Calculated properties

niobium diboride in P6/mmm, no. 191, silicon diffusion via vacancies, Nb-site substitutional–vacancy pair, vacancy also on the Nb site | r²SCAN (remark: a structure wasn't relaxed in its final electronic state) | Bader charge of Si in the lowest-energy configuration: 1.57 e | magnetic moment of the silicon atom in the minimum-energy configuration: 0.35 μ_B | relaxation volume in the lowest-energy state: -4.1 Å3 | minimum Si-B distance in the ground state: 2.07 Å
clean NiSi(010) (Pnma setting, b the shortest axis), Si atom (bonded to 2 C and 2 Cl) of intact adsorbed SiMe2Cl2, adsorption density 0.89 nm⁻² | r²SCAN on r²SCAN+rVV10 geometries (remark: the thin slab distorts; the surface is metastable, as it has a lower form; at best metastable, as a reacted form is lower) | Si Bader charge (ground state): 2.81 e | final-state partial charge on Si from Bader analysis, including the charge of the core hole: 1.85 e | adsorbate Bader electron gain in the core-hole state (overstates charge transfer): 0.55
platinum dialuminide in Fm$\bar{3}$m, no. 225, silicon incorporated on the platinum sublattice (Si$_{Pt}$) | r²SCAN | partial charge on silicon from Bader analysis: -3.01 e | μ(Si): 0 μ_B | Ω$_{rel}$: 0.4 Å3 | minimum Si-Al distance: 2.60 Å
H–Si(100)(2×1) with one Si–H bond per dimer atom, surface Si atom (bonded to H and 2 Si, and to N of the adsorbate; 0.1 Å above the adsorbate-free surface's top heavy atom; one of 2 alike) beside reacted NO (inserted into a surface Si-Si bond), adsorption density 0.85 nm⁻² | r²SCAN on r²SCAN+rVV10 geometries (remark: other products may be lower) | Si Bader charge (ground state): 1.30 e | final-state partial charge on Si from Bader analysis, including the charge of the core hole: 0.30 e
bare, unpassivated (10$\bar{1}$0) AlN, Si atom (in Cl4Si2; bonded to 2 Cl and Si, and to N of the surface; one of 2 alike) of reacted Si2Cl6 (split into Cl4Si2 (on Al and N) and 2 × Cl (on Al)), adsorption density 1.08 nm⁻² | r²SCAN on r²SCAN+rVV10 geometries (remark: other products may be lower) | Si Bader charge (ground state): 2.18 e | final-state partial charge on Si from Bader analysis, including the charge of the core hole: 1.45 e | adsorbate Bader electron gain in the core-hole state (overstates charge transfer): 0.46
clean β-Si$_3$N$_4$(0001) slab, surface Si atom (bonded to 3 N, and to C of the adsorbate; 0.3 Å below the adsorbate-free surface's top heavy atom) beside reacted Pt(MeCp)Me3 (split into C9H15Pt (on N and Si) and H (on N)), adsorption density 0.67 nm⁻² | r²SCAN on r²SCAN+rVV10 geometries (remark: the surface is metastable, as it has a lower form; other products may be lower) | Si Bader charge (ground state): 3.01 e | final-state partial charge on Si from Bader analysis, including the charge of the core hole: 2.72 e
α-aluminium oxide, yttrium–silicon defect pair (Y$_{Al}$–Si$_{Al}$), charge +1, atom: Si with 6 O at 1.79 to 1.86 Å, part of the defect | r²SCAN | net Bader charge on Si in the ground state: 3.21 e